CHOH* → HCO* + H* on Al/Co-terminated CoAl(110) by r2SCAN+rVV10//rev-vdW-DF2 (remark: not checked against measurements; the slab's lower magnetic state isn't used) -> reaction energy (each species adsorbed separately) -1.34 eV
amorphous Si2N2O terminated with 1.7 NH2, 3.4 OH and 3.4 NH groups per nm², etch step (*NH)2(*O)SiF + HF(g) + NH3(g) → (*NH)(*O)SiF2 + *NH2 + NH3(g) (HF breaking the Si-N back bond, with NH3 as the proton's relay), at the Si initially coordinated to one F (1.59 Å), one O (1.64 Å) and two N (1.69, 1.71 Å), cleavage of its 1.71 Å bond, 1.18 nm² surface cell by HSE06-D3(BJ)//r2SCAN+rVV10 (remark: not checked against measurements; its edge-sharing tetrahedra may be unusually reactive; one patch of a glass that a learned potential made; one site of one small amorphous model; the surface is metastable, as it has a lower form) -> reaction energy (from the separated reactants to the separated products) -1.17 eV, reaction energy (from the separated reactants to the adsorbed products, before desorption) -1.56 eV, desorption energy of the gaseous product 0.39 eV
H-elimination step cyclo[CCCH2CH2CHCHCH2CH]* → cyclo[CCCH2CH2CCHCH2CH]* + H* on an Ru(0001) slab by rev-vdW-DF2 (remark: not checked against measurements) -> reaction energy (each species adsorbed separately) -0.15 eV
the reaction cyclo[CH2CH2CH2CH2CHCH]* → cyclo[CH2CH2CH2CHCHCH]* + H* on Mo(111) by rev-vdW-DF2 (remark: not checked against measurements) -> reaction energy (each species adsorbed separately) -0.26 eV